Sr and Sn co-doped wurtzite GaN (16.7% and 16.7% of cation sites, respectively) (stress-free, one quasi-random Ga32Sr8Sn8N48 cell) was studied in DFT (LDA) (remark: not checked against measurements; the gap is narrow, which makes responses unsure), where its κ_⊥ (static, perpendicular to c, fixed strain) equals 12.53 and its static dielectric constant along c at fixed strain equals 14.58.
Within DFT (LDA), Sr and Sn co-doped wurtzite GaN (8.33% and 8.33% of cation sites, respectively) (stress-free, one quasi-random Ga40Sr4Sn4N48 cell) (remark: not checked against measurements) is found to have a κ_⊥ (static, perpendicular to c, fixed strain) of 10.98 and a static dielectric constant along c at fixed strain of 12.26.
Within DFT-r2SCAN, Na and B co-doped wurtzite ZnO (8.33% and 8.33% of cation sites, respectively) (stress-free, one quasi-random Zn40Na4B4O48 cell) (remark: not checked against measurements) is found to have a κ_⊥ (static, perpendicular to c, fixed strain) of 9.07 and a static dielectric constant along c at fixed strain of 10.60.
Within r²SCAN+rVV10, wurtzite ZnO with Zr on 4.17% of the cation sites and compensating vacancies on 4.17% of the cation sites (stress-free, one quasi-random Zn44Zr2O48 cell) (remark: not checked against measurements) is found to have a κ_⊥ (static, perpendicular to c, fixed strain) of 9.08 and a static dielectric constant along c at fixed strain of 10.87.
Within DFT-PBEsol, wurtzite Zn0.67Mg0.33O doped with 16.7% Ca on the cation sites (stress-free, one quasi-random Zn24Mg16Ca8O48 cell) (remark: not checked against measurements) is found to have a κ_⊥ (static, perpendicular to c, fixed strain) of 7.79 and a static dielectric constant along c at fixed strain of 9.46.